* In2Te3 [I41md]: PET-OMat-S (machine-learned potential) (remark: without LO-TO splitting) top optical phonon 192 cm⁻¹
* YGe3 [Cmcm, #63], +2.4% biaxial (010) strain at constant perpendicular cell length: MACE-MPA-0 (machine-learned potential) (remark: without LO-TO splitting) top optical phonon 185 cm⁻¹
* LaLiSTe [P3m1, #156]: HSE06 (remark: without LO-TO splitting) top optical phonon 355 cm⁻¹
* InMnGaF6 [P312], +1.5% biaxial strain in the (0001) plane: PET-OMat-S (machine-learned potential) (remark: without LO-TO splitting) top optical phonon 465 cm⁻¹
* Pt3Al [Pm-3m], -2.25% uniaxial strain along [111]: MEAM (force field) (remark: without LO-TO splitting) top optical phonon 385 cm⁻¹
* Ba2OTe [P4/nmm, #129]: PET-OMAD-S (machine-learned potential) (remark: without LO-TO splitting) top optical phonon 383 cm⁻¹
* 3R graphite (carbon), ε_[11-20] = -2%, uniaxial: LDA (remark: without LO-TO splitting) top optical phonon 1651 cm⁻¹ [experiment: unstrained C (diamond, Fd-3m): highest zone-centre phonon 1332 cm⁻¹ (single crystal, Raman)]
* AgZn2AlS4 [I-42m]: r²SCAN (remark: without LO-TO splitting) top optical phonon 447 cm⁻¹
* Cr5Ta [P6/mmm]: PBEsol (remark: without LO-TO splitting) top optical phonon 414 cm⁻¹
* NiSrBr6 [R-3m, #166], lattice fixed to that of RaNiBr6: HSE06 (remark: without LO-TO splitting) top optical phonon 276 cm⁻¹
* MnTi3 [Immm, #71]: PBEsol (remark: without LO-TO splitting) top optical phonon 271 cm⁻¹
* RuKO3 [P21/m, #11]: PBEsol (remark: doubtful; without LO-TO splitting) top optical phonon 847 cm⁻¹
* In3N2P [P31m]: PBEsol (remark: without LO-TO splitting) top optical phonon 539 cm⁻¹
* RhBaSbO6 [P312, #149]: PBEsol (remark: without LO-TO splitting) top optical phonon 636 cm⁻¹
* layered MoLiO2 [R-3m, #166], at p = 6 GPa: PBEsol (remark: without LO-TO splitting) top optical phonon 673 cm⁻¹
* ordered In0.5Ga0.5S0.25Se0.75 [Pm, #6]: r²SCAN+D4 (remark: without LO-TO splitting) top optical phonon 302 cm⁻¹
* Ni4TaHfSi4 [Cmmm, #65], at p = 15 GPa: HSE06 (remark: without LO-TO splitting) top optical phonon 597 cm⁻¹
* CdMg6O7 [Immm, #71]: PBEsol (remark: without LO-TO splitting) top optical phonon 646 cm⁻¹
* Bi2ScSbS6 [P1, #1], ε_[001] = -1.2%, uniaxial: r²SCAN (remark: without LO-TO splitting) top optical phonon 357 cm⁻¹
* WTa2CN2 [Cm, #8]: PBEsol (remark: without LO-TO splitting) top optical phonon 701 cm⁻¹
* Pb6SSe5 [C2/m, #12], -1% (100) biaxial strain: HSE06 (remark: without LO-TO splitting) top optical phonon 169 cm⁻¹
* B2 cobalt monoaluminide: MACE-MPA-0 (machine-learned potential) (remark: without LO-TO splitting) top optical phonon 289 cm⁻¹
* cubic magnesium dioxide, -1.5% biaxial (001) strain at constant perpendicular cell length: PBEsol+D3(BJ) (remark: without LO-TO splitting) top optical phonon 931 cm⁻¹
* Pt2Mo [Immm, #71], +1.6% (100) biaxial strain: MEAM (force field) (remark: without LO-TO splitting) top optical phonon 175 cm⁻¹